Calculated properties

| Formula | Space group | Functional | Remark | Highest optical phonon frequency at Γ [cm^-1] |
|---|---|---|---|---|
| Co6Hf2B | #225 | DFT (PBEsol) | without LO-TO splitting | 663 |
| NiFeTi4 | #123 | EAM (force field) | without LO-TO splitting | 285 |
| In2Mg | #15 | DFT (PBEsol) | without LO-TO splitting | 192 |
| Sc3Au2Ga4 | C2/m | DFT (PBEsol) | without LO-TO splitting | 248 |